| compound | symmetry | theory | result |
|---|---|---|---|
| C16H15NO3 | #2 | r²SCAN+rVV10 | N 2p orbital occupancy per atom 3.5; barycentre of the filled part of the N 2p band referenced to the valence band edge E_v -3.90 eV |
| TlNa3As2 | #72 | r²SCAN+rVV10 | Tl 6s orbital occupancy per atom 1.4; barycentre of the filled part of the Tl 6s band referenced to the valence band edge E_v -6.28 eV; Tl 6p orbital occupancy per atom 1.6; As 4s orbital occupancy per atom 1.7; barycentre of the filled part of the As 4s band referenced to the valence band edge E_v -9.34 eV; As 4p orbital occupancy per atom 4.2 |
| HgK2CsCl5 | #71 | r²SCAN+rVV10 | Cl 3p orbital occupancy per atom 5.7; barycentre of the filled part of the Cl 3p band referenced to the valence band edge E_v -1.56 eV |
| (C6H8N4)Cl2 | C2/m | r²SCAN+rVV10 | C 2p orbital occupancy per atom 2.6; barycentre of the filled part of the C 2p band referenced to the valence band edge E_v -5.68 eV; H 1s orbital occupancy per atom 0.6; barycentre of the filled part of the H 1s band referenced to the valence band edge E_v -7.39 eV; N 2p orbital occupancy per atom 3.6; barycentre of the filled part of the N 2p band referenced to the valence band edge E_v -6.75 eV |
| Ir3Ru3W2 | #6 | r2SCAN | W 5d orbital occupancy per atom 4.8; centroid of the occupied W 5d PDOS (E_F = 0) -3.35 eV; Ru 4d orbital occupancy per atom 7.2; centroid of the occupied Ru 4d PDOS (E_F = 0) -3.04 eV; Ir 5d orbital occupancy per atom 7.8; centroid of the occupied Ir 5d PDOS (E_F = 0) -3.79 eV |
| AlS (aluminum monosulfide) | #12 | r²SCAN+rVV10 | Al 3p orbital occupancy per atom 1.7; S 3p orbital occupancy per atom 4.7; barycentre of the filled part of the S 3p band referenced to the valence band edge E_v -4.10 eV |
| AlZnCa2 | #123 | r2SCAN | Zn 3d orbital occupancy per atom 10; centroid of the occupied Zn 3d PDOS (E_F = 0) -7.16 eV; Al 3p orbital occupancy per atom 2.9; centroid of the occupied Al 3p PDOS (E_F = 0) -1.36 eV |
| Ca3Ag7Ge4 | Imm2 | r2SCAN | Ag 4d orbital occupancy per atom 9.8; centroid of the occupied Ag 4d PDOS (E_F = 0) -5.09 eV; Ge 4s orbital occupancy per atom 1.6; centroid of the occupied Ge 4s PDOS (E_F = 0) -8.56 eV; Ge 4p orbital occupancy per atom 3.5; centroid of the occupied Ge 4p PDOS (E_F = 0) -2.81 eV |
| CaRhPdP2 | I-4m2 | r2SCAN | Rh 4d orbital occupancy per atom 8.5; centroid of the occupied Rh 4d PDOS (E_F = 0) -3.01 eV; Pd 4d orbital occupancy per atom 9.3; centroid of the occupied Pd 4d PDOS (E_F = 0) -4.17 eV; P 3p orbital occupancy per atom 3.8; centroid of the occupied P 3p PDOS (E_F = 0) -5.02 eV |
| La5Sb4Te | #71 | r²SCAN+rVV10 | La 5d orbital occupancy per atom 2.0; La 4f orbital occupancy per atom 0.2; centroid of the occupied La 4f PDOS (E_F = 0) -1.85 eV; Sb 5s orbital occupancy per atom 1.5; centroid of the occupied Sb 5s PDOS (E_F = 0) -9.01 eV; Sb 5p orbital occupancy per atom 3.7 |
| skutterudite Ru4LaP12 | - | r2SCAN | P 3p orbital occupancy per atom 3.3; centroid of the occupied P 3p PDOS (E_F = 0) -3.86 eV |
| C16H10Cu3N7S3 | #1 | r²SCAN+rVV10 | Cu 3d orbital occupancy per atom 9.7; barycentre of the filled part of the Cu 3d band referenced to the valence band edge E_v -1.50 eV; C 2p orbital occupancy per atom 2.5; barycentre of the filled part of the C 2p band referenced to the valence band edge E_v -6.23 eV; N 2p orbital occupancy per atom 3.5; barycentre of the filled part of the N 2p band referenced to the valence band edge E_v -5.88 eV |